DFT results

Calculations on trigonal lithium hexafluorogermanate (Li2GeF6) (space group P-31m, No. 162) (on the lattice of Li2SnF6) with optB86b-vdW yield a calculated min. direct gap of 5.597 eV.
With DFT-r2SCAN, we obtain for monoclinic AlGaZnS2O2 (space group C2, No. 5) (+1% biaxial strain in the (001) plane) a calculated min. direct gap of 2.168 eV.